## C$_{4}$H$_{6}$I$_{2}$N$_{2}$Zn (Cmcm)
DD-PBE0+SOC results
calculated smallest valence-to-conduction band gap at the same k-point: 6.500 eV

## Ga$_{5}$N$_{2}$P$_{2}$As (Imm2), +1% axial strain in the [010] direction
rSCAN results
calculated smallest valence-to-conduction band gap at the same k-point: 0.853 eV